First-principles data

GaN(0001) with an Cl to top-Ga ratio of 3:4, recoil ejection of N from the surface, kick along the outward normal to the N atom, which has 4 N-Ga bonds to the surface and lies 2.76 Å below the highest atom, 1.05 nm² cell at 0 K
functional: r²SCAN molecular dynamics
remark: not checked against measurements; it probably has to squeeze past another atom
threshold recoil energy: 12.1 eV
ratio of the threshold recoil energy to the frozen-atom removal energy: 1.40

F/Ge(100) at a coverage of 6.3 nm⁻² (substrate initially bare with p(2×2) buckled dimers), recoil ejection of GeF from the surface, kick along the outward normal to the group GeF as a whole, which has 3 Ge-Ge bonds to the surface and whose Ge lies 1.64 Å below the highest atom, 1.28 nm² cell at 0 K
functional: r²SCAN molecular dynamics
remark: this method missed its lab check on differences between elements' cohesive energies; the threshold for a recoil of one of its atoms alone could be quite different
threshold recoil energy: 5.91 eV
ratio of the threshold recoil energy to the frozen-atom removal energy: 1.25

hydrogen-terminated Si0.5Ge0.5 (100)-(2×1) with singly capped dimer atoms, modified by adding 0.8 × 10¹⁴ cm⁻² of HCl, recoil ejection of SiCl from the surface, kick along the outward normal to the group SiCl as a whole, which has 1 Si-Si and 2 Si-Ge bonds to the surface and whose Si lies 1.93 Å below the highest atom, 1.22 nm² cell at 0 K
functional: r²SCAN molecular dynamics
remark: not checked against measurements; a weaker kick sends it skimming sideways, and might free it in the end; the threshold for a recoil of one of its atoms alone could be quite different
threshold recoil energy: 8.53 eV
ratio of the threshold recoil energy to the frozen-atom removal energy: 1.41

H/Si(110) (initially one H atop each surface Si) with 2.4 × 10¹⁴ cm⁻² of added HCl, recoil ejection of SiHCl2 from the surface, kick along the outward normal to the group SiHCl2 as a whole, which has 1 Si-Si bond to the surface and whose Si lies 1.19 Å below the highest atom, 1.25 nm² cell at 0 K
functional: r²SCAN molecular dynamics
remark: this method missed its lab check on differences between elements' cohesive energies; the threshold for a recoil of one of its atoms alone could be quite different
threshold recoil energy (at which the Si leaves as SiHCl2(SiH2)): 6.12 eV

pristine Al(100) after an uptake of 12.6 Cl atoms nm⁻², recoil ejection of AlCl from the surface, kick along the outward normal to the group fragment of 1 Al and 1 Cl as a whole with ligands that it shared with its neighbours, which has 4 Al-Al and 1 Cl-Al bonds to the surface and whose Al lies 3.74 Å below the highest atom, 1.27 nm² cell at 0 K
functional: r²SCAN molecular dynamics
remark: this method missed its lab check on differences between elements' cohesive energies; it passes close to another atom; the threshold for a recoil of one of its atoms alone could be quite different
threshold recoil energy: 5.77 eV
ratio of the threshold recoil energy to the frozen-atom removal energy: 1.52

F-modified a-HfO2 (O → 2 F, 7.5 per nm²), initially bare, recoil ejection of HfF from the surface, kick along the outward normal to the group HfF as a whole, which has 1 Hf-O and 5 Hf-F bonds to the surface and whose Hf lies 2.21 Å below the highest atom, 1.19 nm² cell at 0 K
functional: r²SCAN molecular dynamics
remark: not checked against measurements; it probably comes clear as an ion, and the cost of making it neutral is counted; may be off, as the trajectory didn't conserve energy well; a learned potential made the glass; the threshold for a recoil of one of its atoms alone could be quite different
threshold recoil energy (at which the Hf leaves as HfF5): 14.8 eV

rearranged form of amorphous InGaZnO4 with OH, recoil ejection of Zn from the surface, kick along the outward normal to the Zn atom, which has 4 Zn-O bonds to the surface and lies 1.66 Å below the highest atom, 1.16 nm² cell at 0 K
functional: r²SCAN molecular dynamics
remark: not checked against measurements; may be off, as the trajectory didn't conserve energy well; it passes close to another atom; a learned potential made the glass
threshold recoil energy (at which the Zn leaves as ZnO(OH)): 14.6 eV

rearranged form of amorphous SiO2 with OH, then modified (added HCl: 1.4 per nm²), recoil ejection of H2O from the surface, kick along the outward normal to the group H2O as a whole, which has no covalent bonds to the surface and whose O lies 2.30 Å below the highest atom, 1.45 nm² cell at 0 K
functional: r²SCAN molecular dynamics
remark: not checked against measurements; may be off, as the trajectory didn't conserve energy well; a learned potential made the glass; the threshold for a recoil of one of its atoms alone could be quite different
threshold recoil energy: 1.07 eV
ratio of the threshold recoil energy to the frozen-atom removal energy: 1.08

bare RuO2(110), recoil ejection of O from the surface, kick along the outward normal to the O atom, which has 2 O-Ru bonds to the surface and is outermost, 1.18 nm² cell at 0 K
functional: r²SCAN molecular dynamics
remark: not checked against measurements; r2SCAN probably overstates the slab's magnetism
threshold recoil energy: 5.86 eV
ratio of the threshold recoil energy to the frozen-atom removal energy: 1.05

fluorinated m-ZrO2(-111) (18.0 F/nm²), recoil ejection of ZrF from the surface, kick along the outward normal to the group ZrF as a whole, which has 3 Zr-O and 4 Zr-F bonds to the surface and whose Zr lies 1.80 Å below the highest atom, 1.33 nm² cell at 0 K
functional: r²SCAN molecular dynamics
remark: not checked against measurements; it probably comes clear as an ion, and the cost of making it neutral is counted; the threshold for a recoil of one of its atoms alone could be quite different
threshold recoil energy (at which the Zr leaves as ZrF3): 15.0 eV

pristine Mo(100) after an uptake of 2.5 N atoms nm⁻², recoil ejection of N from the surface, kick along the outward normal to the N atom, which has 5 N-Mo bonds to the surface and is outermost, 0.79 nm² cell at 0 K
functional: r²SCAN molecular dynamics
remark: this method missed its lab check on differences between elements' cohesive energies; r2SCAN probably overstates the slab's magnetism
threshold recoil energy: 7.77 eV
ratio of the threshold recoil energy to the frozen-atom removal energy: 1.01

bare tetragonal SrTiO3(001), SrO-ended, recoil ejection of Sr from the surface, kick along the outward normal to the Sr atom, which has 8 Sr-O bonds to the surface and lies 0.19 Å below the highest atom, 1.21 nm² cell at 0 K
functional: r²SCAN molecular dynamics
remark: not checked against measurements
threshold recoil energy: 11.4 eV
ratio of the threshold recoil energy to the frozen-atom removal energy: 1.04

monolayer of MoS2, then modified (S replaced by 2 O: 2.9 per nm²), recoil ejection of O from the surface, kick along the outward normal to the O atom, which has 1 O-Mo bond to the surface and is outermost, 1.40 nm² cell at 0 K
functional: r²SCAN molecular dynamics
remark: not checked against measurements
threshold recoil energy: 7.14 eV
ratio of the threshold recoil energy to the frozen-atom removal energy: 1.13